Simulation summary

We ran LDA on a sheet of MnBi2Se2Te2 (space group R3m) (1 layer) and found that its largest atomic spin magnetic moment is 4.429 μ_B.

We ran PET-OMat-S (machine-learned potential) on ordered Sn$_{0.1875}$Si$_{0.1875}$Ge$_{0.625}$ (space group Imm2, #44) and found that its shear modulus (VRH average) is 37.02 GPa, its VRH Young's modulus is 90.35 GPa, its max. Γ phonon freq. (computed cell) is 370.4 cm^-1 and its enthalpy of mixing ΔH$_{mix}$ from the Amm2 end members Sn$_3$Ge$_5$ and Si$_3$Ge$_5$ is 14.85 meV per atom.

When SnGe$_4$Se$_2$Te$_3$(010) surface (space group Cm, #8) (6.2 Å film) is calculated with PBE, the E$_{vac}$ − E$_{CBM}$ is 4.17 eV.

We ran LDA on Al substituting for Si (6-fold site) in GeSi2N4 (space group R3m) (1 in 8) and found that its length of lattice vector a is 5.558 Å, its cell parameter along the c axis is 13.73 Å, its mean dopant-site bond length (CN = 6) is 1.955 Å and its per-atom volume change ΔV/V$_0$ is 1.045 %.

When CoCuO$_4$ (space group Cmmm, #65) is calculated with MACE-MPA-0 (machine-learned potential), the bulk modulus B is 154 GPa.

When Sn substituting for Sc in rock-salt ScN (space group Fm-3m) (1 in 16) is calculated with TPSS, the average DOS within approximately ±0.4 eV of the Fermi level is 0.073 states/eV per atom.

We ran LDA on Ta on the Hf site (Ta$_{\mathrm{Hf}}$) (next to 6 Se) in HfSeTe (space group P-6m2, #187) (1 in 8) (remark: doubtful: it includes the strain energy of another functional's geometry) and found that its substitutional energy is 1.73 eV.

When Ga$_3$P$_2$As(010) surface (space group Imm2, #44) (17.5 Å film) is calculated with LDA, the E$_{vac}$ − E$_{CBM}$ is 4.51 eV.